Computed values

Compound & Space group & Case & Method & Remark & Result \\
\hline
rubidium mercury fluoride Rb$_{2}$HgF$_{6}$ & Fm$\bar{3}$m, No. 225 & -1.6% axial strain in the [001] direction & MS1 & doubtful: the average over energy may be far from the value at the Fermi level itself, and can even change the other way & electronic DOS in a window of about ±0.2 eV centered on the Fermi energy 0.947 states/eV per atom \\
SrAl$_{6}$ intermetallic & P4/mmm, No. 123 & constrained to the SrGa$_{6}$ lattice & PBEsol & - & electronic DOS in a window of about ±0.2 eV centered on the Fermi energy 0.344 states/eV per atom \\
ScAgNiGa intermetallic & F$\bar{4}$3m, No. 216 & - & HSE06 & - & electronic DOS in a window of about ±0.2 eV centered on the Fermi energy 0.397 states/eV per atom; Fermi velocity averaged over the Fermi surface 6.147 10⁵ m/s \\
gold silver indium antimonide Au$_{3}$AgIn$_{3}$Sb$_{2}$ & I$\bar{4}$m2, No. 119 & -3% isotropic strain within the (110) plane & r2SCAN+SOC & - & electronic DOS in a window of about ±0.2 eV centered on the Fermi energy 0.285 states/eV per atom \\
SrScS2 & R-3m & on the lattice of CaScS2 & r2SCAN & - & electronic DOS in a window of about ±0.2 eV centered on the Fermi energy 0.391 states/eV per atom; Fermi velocity averaged over the Fermi surface 5.591 10⁵ m/s; Hill-averaged shear modulus G$_{H}$ 61.07 GPa; Young's modulus E in the Hill approximation 154.2 GPa; elastic stiffness constant C$_{11}$ 178.6 GPa; elastic stiffness constant C$_{12}$ 54.78 GPa \\
iridium palladium germanide IrPdGe & P4/nmm, No. 129 & under biaxial strain of +2% in the (100) plane, other dimensions fixed & LDA & - & electronic DOS in a window of about ±0.2 eV centered on the Fermi energy 0.646 states/eV per atom \\
SbBSe & R$\bar{3}$m, No. 166 & +3% isotropic strain within the (0001) plane & LDA & - & electronic DOS in a window of about ±0.2 eV centered on the Fermi energy 0.150 states/eV per atom \\
WZn7 & I4/mmm & on the lattice of WNi7 & PBEsol & - & electronic DOS in a window of about ±0.2 eV centered on the Fermi energy 0.189 states/eV per atom \\
D022 VNi3 & I4/mmm & - & LDA & - & electronic DOS in a window of about ±0.2 eV centered on the Fermi energy 0.675 states/eV per atom; Fermi velocity averaged over the Fermi surface 2.705 10⁵ m/s \\
CoNiGe2Si2 & R3m & - & HSE06 & - & electronic DOS in a window of about ±0.2 eV centered on the Fermi energy 0.150 states/eV per atom \\
Ti$_{3}$Sn intermetallic & Pm$\bar{3}$m, No. 221 & under biaxial strain of +1.6% in the (001) plane, other dimensions fixed & HSE12s & doubtful: the average over energy may be far from the value at the Fermi level itself, and can even change the other way & electronic DOS in a window of about ±0.2 eV centered on the Fermi energy 0.906 states/eV per atom \\
BaBiSeS & R3m, No. 160 & constrained to the CaBiSeS lattice & r2SCAN & - & electronic DOS in a window of about ±0.2 eV centered on the Fermi energy 0.458 states/eV per atom; Fermi velocity averaged over the Fermi surface 4.665 10⁵ m/s \\
NiAu2Cu5 & Pmmm & - & r2SCAN & - & electronic DOS in a window of about ±0.2 eV centered on the Fermi energy 0.345 states/eV per atom \\
CdAsP & C2, No. 5 & at p = 2 GPa & HSEsol & - & electronic DOS in a window of about ±0.2 eV centered on the Fermi energy 0.242 states/eV per atom \\
VPSiO & Pmc2$_{1}$, No. 26 & - & vdW-DF2 & not the ground state & electronic DOS in a window of about ±0.2 eV centered on the Fermi energy 0.708 states/eV per atom; spin polarisation near the Fermi level 19.26 %; maximum site-projected spin moment 0.363 μ_B \\
epsilon-Cu$_{3}$Sn & Pmmn, No. 59 & ε = +2.4% along [010], all other strain components zero & PBEsol & - & electronic DOS in a window of about ±0.2 eV centered on the Fermi energy 0.267 states/eV per atom; energy difference ΔE with respect to the unstrained lattice 3.577 meV atom⁻¹; uniaxial stress (tension positive) 3.756 GPa \\
barium platinum silicide BaPt$_{2}$Si & Pmmn, No. 59 & constrained to the BaCo$_{2}$Si lattice & optPBE-vdW & - & electronic DOS in a window of about ±0.2 eV centered on the Fermi energy 0.419 states/eV per atom \\
Ge$_{3}$Sn$_{4}$C$_{3}$ & R3m, No. 160 & - & PBEsol & - & electronic DOS in a window of about ±0.2 eV centered on the Fermi energy 0.316 states/eV per atom \\
TaVSi2As2 & P4mm & +3.6% biaxial strain in the (110) plane, other dimensions held & r2SCAN+SOC & - & electronic DOS in a window of about ±0.2 eV centered on the Fermi energy 0.243 states/eV per atom \\
Ni$_{6}$BBi$_{2}$ & Fm$\bar{3}$m, No. 225 & -1% axial strain in the [110] direction & r2SCAN & - & electronic DOS in a window of about ±0.2 eV centered on the Fermi energy 0.785 states/eV per atom; energy difference ΔE with respect to the unstrained lattice 0.152 meV atom⁻¹; uniaxial stress (tension positive) -0.560 GPa \\
TaNbCo$_{4}$Al$_{2}$ intermetallic & P4/mmm, No. 123 & - & PBEsol & - & electronic DOS in a window of about ±0.2 eV centered on the Fermi energy 0.414 states/eV per atom; maximum site-projected spin moment 0.984 μ_B; E$_{MAE}$ (easy axis > 0) 0.016 meV atom⁻¹; volumetric magnetocrystalline anisotropy K$_{mc}$ (positive for easy axis, negative for easy plane) 0.204 MJ/m³; M$_{orb}$ for the most magnetic atomic species 0.044 μ_B \\
scandium titanium nitride Sc$_{2}$Ti$_{3}$N$_{4}$ & P$\bar{3}$m1, No. 164 & - & r2SCAN & - & electronic DOS in a window of about ±0.2 eV centered on the Fermi energy 0.411 states/eV per atom \\
Cu$_{2}$Ni$_{3}$Sn$_{2}$ intermetallic & C2/m, No. 12 & under biaxial strain of +1.5% in the (001) plane, other dimensions fixed & PBEsol & - & electronic DOS in a window of about ±0.2 eV centered on the Fermi energy 0.620 states/eV per atom; energy difference ΔE with respect to the unstrained lattice 4.758 meV atom⁻¹; mean in-plane stress (negative in compression) 3.449 GPa \\
ZrHf$_{4}$Co intermetallic & P4/mmm, No. 123 & +1.2% axial strain in the [001] direction & LDA & - & electronic DOS in a window of about ±0.2 eV centered on the Fermi energy 1.089 states/eV per atom \\